Simulation summary

Zr4Cr3N7 (C2/m), -3% uniaxial strain along [100]
functional: DFT (PBEsol)
calculated Eg: 0.00 eV

ZnFeCr4S8 (F-43m)
functional: MACE-MPA-0 (machine-learned potential)
remark: not the ground state
Voigt–Reuss–Hill shear modulus: 32.42 GPa
VRH Young's modulus: 83.84 GPa
elastic stiffness c11: 99.62 GPa
elastic stiffness c12: 51.55 GPa
elastic stiffness c44: 39.61 GPa
ν_VRH: 0.293